1. interstitial O near the interface of amorphous HfO2 on amorphous InGaZn4O7, 0.1 Å into the amorphous HfO2 from interface 2, bonded to 1 O at charge +2, bonded to 2 Hf + 1 In at charge -2: DFT (r2SCAN) (remark: one site in one model; the glass itself may hold the carrier; the same calculation in HSE06 missed its lab check) ε(+1/0) − E$_{VBM}$, a-InGaZn$_4$O$_7$ 0.86 eV
2. C interstitial near the amorphous Al$_2$O$_3$/amorphous InGaZn$_4$O$_7$ interface, 5.7 Å into the amorphous InGaZn4O7 from interface 2, bonded to 3 O at charge +4, bonded to 1 In + 2 O at charge +2: hybrid DFT (HSE06) (remark: one site in one model; a metastable level; the glass itself may hold the carrier; includes a wider rearrangement of the stack; not converged with the cell's size; its depth differs with its charge; this method missed its lab check) ε(+3/+2) − E$_{VBM}$, a-InGaZn$_4$O$_7$ 0.83 eV, E$_{CBM}$(a-InGaZn$_4$O$_7$) − ε(+3/+2) 1.64 eV, ε(+3/+2) − E$_{VBM}$, a-Al$_2$O$_3$ 1.10 eV, E$_{CBM}$(a-Al$_2$O$_3$) − ε(+3/+2) 4.34 eV